First-principles data

Formula; Symmetry; System; Theory; Result; observed
La2Au; Pnma, No. 62; -; DFT-r2SCAN; "density 8.56 g/cm³; energy relative to competing phases -5 meV atom⁻¹; E_coh per atom 4.38 eV/atom; electronic density of states at the Fermi level N(EF) 0.90 per eV per atom"; -
SrHfN2; P4/nmm, No. 129; -; DFT-r2SCAN; "density 7.32 g/cm³; energy relative to competing phases -92 meV atom⁻¹; E_coh per atom 6.07 eV/atom"; -
ZrS2; P6_3/mmc, No. 194; -; r²SCAN+rVV10; "density 3.84 g/cm³; E_coh per atom 5.63 eV/atom"; ZrS2 (P-3m1): density = 3.82 g/cm³ (pycnometry), cohesive energy = 5.98 eV per atom (heats of formation)
Sr2Sc7Hf2In3C3O2; Pmm2, No. 25; -; DFT-r2SCAN; "density 5.68 g/cm³; energy relative to competing phases 101 meV atom⁻¹; E_coh per atom 5.42 eV/atom; electronic density of states at the Fermi level N(EF) 0.37 per eV per atom"; -
Ni4Zn3Sn; C2/m, No. 12; -; DFT-r2SCAN; "density 9.09 g/cm³; energy relative to competing phases 61 meV atom⁻¹; E_coh per atom 3.47 eV/atom; electronic density of states at the Fermi level N(EF) 0.42 per eV per atom"; -
SrGeO2(OH)2; Fdd2, No. 43; -; DFT-r2SCAN; "density 4.06 g/cm³; energy relative to competing phases -5 meV atom⁻¹; E_coh per atom 4.67 eV/atom"; -
YBiO3; R-3; -; DFT-r2SCAN; "density 6.63 g/cm³; energy relative to competing phases 112 meV atom⁻¹; E_coh per atom 5.47 eV/atom"; -
Ti4Ta3Hg2B12; P-3m1; -; DFT-r2SCAN; "density 9.71 g/cm³; energy relative to competing phases 92 meV atom⁻¹; E_coh per atom 6.44 eV/atom; electronic density of states at the Fermi level N(EF) 0.26 per eV per atom"; -
Zr8Sn15TcO47F; P1, No. 1; -; DFT-r2SCAN; "density 6.38 g/cm³; energy relative to competing phases 116 meV atom⁻¹; E_coh per atom 5.65 eV/atom"; -
K2Pb2Te3; I2_13, No. 199; -; r²SCAN+rVV10; "density 5.87 g/cm³; energy relative to competing phases 16 meV atom⁻¹; E_coh per atom 3.01 eV/atom"; -
K8Sc9Zr18O18N18; Cm, No. 8; -; DFT-r2SCAN; "density 5.18 g/cm³; energy relative to competing phases 45 meV atom⁻¹; E_coh per atom 6.46 eV/atom; electronic density of states at the Fermi level N(EF) 0.15 per eV per atom"; -
CoAlSi; F-43m, No. 216; -; DFT-r2SCAN; "density 4.68 g/cm³; energy relative to competing phases 105 meV atom⁻¹; E_coh per atom 4.65 eV/atom; electronic density of states at the Fermi level N(EF) 0.62 per eV per atom"; -
Ni3Cr2O6; C2/m, No. 12; -; r²SCAN+U; density 5.84 g/cm³; -
W3Si; P4/nmm, No. 129; -; DFT-r2SCAN; "density 16.11 g/cm³; energy relative to competing phases -2 meV atom⁻¹; E_coh per atom 7.27 eV/atom; electronic density of states at the Fermi level N(EF) 0.21 per eV per atom"; W3Si (Pm-3n): density = 16.2 g/cm³ (X-ray)
Cs2Th3Ir7Si7; Amm2, No. 38; -; r²SCAN+rVV10; "density 9.42 g/cm³; E_coh per atom 6.58 eV/atom; electronic density of states at the Fermi level N(EF) 0.442 per eV per atom"; -
Ba4Sc3O8; I4/mmm, No. 139; -; DFT-r2SCAN; "density 5.33 g/cm³; energy relative to competing phases 50 meV atom⁻¹; E_coh per atom 6.10 eV/atom"; -
CsSe4S5; P1, No. 1; -; r²SCAN+rVV10; "density 3.21 g/cm³; E_coh per atom 2.90 eV/atom"; -
BaGa4O7; C2/c; -; DFT-r2SCAN; "density 4.87 g/cm³; energy relative to competing phases 23 meV atom⁻¹; E_coh per atom 5.07 eV/atom"; -
Cu3Sb; P-3, No. 147; -; DFT-r2SCAN; "density 7.88 g/cm³; energy relative to competing phases 106 meV atom⁻¹; E_coh per atom 3.45 eV/atom; electronic density of states at the Fermi level N(EF) 0.36 per eV per atom"; -
Sr39CaLaCu15O64; P1; -; r²SCAN+U; density 5.40 g/cm³; -
Rb3GdSc2O6; P6322; -; DFT-r2SCAN; "density 5.32 g/cm³; energy relative to competing phases 17 meV atom⁻¹; E_coh per atom 5.51 eV/atom"; -
K4CuAgBi2; C2/m, No. 12; -; r²SCAN+rVV10; "density 4.56 g/cm³; E_coh per atom 2.35 eV/atom"; -
La8AuTa7O32; P1, No. 1; -; DFT-r2SCAN; "density 7.80 g/cm³; energy relative to competing phases 40 meV atom⁻¹; E_coh per atom 7.04 eV/atom"; -
Ta7InTe2; P4/mmm, No. 123; -; r²SCAN+rVV10; "density 12.42 g/cm³; energy relative to competing phases 55 meV atom⁻¹; E_coh per atom 6.72 eV/atom; electronic density of states at the Fermi level N(EF) 0.63 per eV per atom"; -
Bi25GaO40; P23, No. 195; spin-unpolarized; DFT-r2SCAN; "density 9.16 g/cm³; E_coh per atom 3.92 eV/atom"; -
Ba8La4Cu3O6N6; Immm, No. 71; -; DFT-r2SCAN; "density 6.27 g/cm³; energy relative to competing phases 31 meV atom⁻¹; E_coh per atom 5.07 eV/atom; electronic density of states at the Fermi level N(EF) 0.13 per eV per atom"; -
BaLaInSiO6; F-43m, No. 216; -; DFT-r2SCAN; "density 7.00 g/cm³; energy relative to competing phases 190 meV atom⁻¹; E_coh per atom 5.87 eV/atom"; -
Li2PaI6; Pnma, No. 62; -; r²SCAN+rVV10; "density 5.09 g/cm³; energy relative to competing phases 14 meV atom⁻¹; E_coh per atom 3.34 eV/atom"; -
NiCoRh4O8; F-43m, No. 216; -; DFT-r2SCAN; "density 7.12 g/cm³; energy relative to competing phases 29 meV atom⁻¹; E_coh per atom 4.82 eV/atom"; -
LiAuO2; P4_2/mmc, No. 131; -; DFT-r2SCAN; "density 8.35 g/cm³; energy relative to competing phases -88 meV atom⁻¹; E_coh per atom 3.66 eV/atom"; -
Sr2FeTiO6; P4/mmm, No. 123; -; r²SCAN+U; "density 5.32 g/cm³; energy relative to competing phases 5 meV atom⁻¹; electronic density of states at the Fermi level N(EF) 0.05 per eV per atom"; -
Cu3Sc2AlO6; P6_3/mcm, No. 193; -; DFT-r2SCAN; "density 4.75 g/cm³; energy relative to competing phases 39 meV atom⁻¹; E_coh per atom 5.82 eV/atom"; -